DFT results

compound; symmetry; case; measured; functional; remark; result
cubic CdTe; -; +2% biaxial strain in the (110) plane; unstrained CdTe (F-43m): band gap 1.5 eV (bulk); PBEsol; -; calculated smallest valence-to-conduction band gap at the same k-point 0.458 eV
Zr2Nb2CN; P3m1; on the lattice of Ta2Nb2CN; -; r2SCAN; -; "nearest-neighbor distance averaged over all atoms 2.172 Å; average nearest-neighbor distance at the 3-coordinate Zr site 2.231 Å"
Cr2Ni; Fmmm; on the lattice of Nb2Ni; -; r2SCAN; -; "density of states N(E) averaged over approximately EF ± 0.2 eV 1.441 states/eV per atom; average band velocity magnitude at EF 2.080 10⁵ m/s"
VW2CN2; C2; -; -; PET-OMAD-S (machine-learned potential); -; bulk modulus B0 357 GPa
wolframite-type ScTaO4; P2/c; -; -; LDA; -; calculated smallest valence-to-conduction band gap at the same k-point 4.080 eV
TiAu2Cd; Fm-3m; -; -; rev-vdW-DF2; -; "density of states N(E) averaged over approximately EF ± 0.2 eV 0.580 states/eV per atom; average band velocity magnitude at EF 4.637 10⁵ m/s"
Y2AgHgGa4Al2; C222; -; -; r2SCAN+D3(BJ)-ATM; -; enthalpy of formation -0.46 eV atom⁻¹
LaRuGe; P4/nmm; -; -; PBEsol+DMFT; -; "maximum PM-phase persistent d-shell moment 0.073 μ_B; max. instantaneous d moment 1.482 μ_B; quasiparticle mass renormalization 1.055"
Al2BiPTe4; P2/m; -; -; BEEF-vdW; -; density of states N(E) averaged over approximately EF ± 0.2 eV 0.437 states/eV per atom
ScAgCuGa; F-43m; -; -; HSE06; -; "second-order elastic constant C44 51.12 GPa; Poisson's ratio from the Hill-averaged bulk and shear moduli 0.372"
Na2CdBr4; Cmmm; -; -; MACE-MPA-0 (machine-learned potential); without LO-TO splitting; ω_max(Γ) 184 cm-1
ScV3Ru4; P4/mmm; -; -; OFR2; doubtful: it includes the strain energy of another functional's geometry; enthalpy of formation -0.34 eV atom⁻¹